r2SCAN+rVV10 run on AlGe2Se (#164) finished: mass density = 4.37 g/cc, formation energy with respect to competing phases = 16 meV/atom, cohesive energy Ec = 4.07 eV per atom
DFT (r2SCAN) run on LiC2O2 (#82) finished: mass density = 2.02 g/cc, formation energy with respect to competing phases = 356 meV/atom, cohesive energy Ec = 5.56 eV per atom
DFT (r2SCAN) run on MgNa2GeS4 (#121) finished: mass density = 2.72 g/cc, formation energy with respect to competing phases = 37 meV/atom, cohesive energy Ec = 3.58 eV per atom
DFT (r2SCAN) run on Cu2MgLa2 (#65) finished: mass density = 5.72 g/cc, formation energy with respect to competing phases = -7 meV/atom, cohesive energy Ec = 3.65 eV per atom, density of states at the Fermi level = 0.73 per eV per atom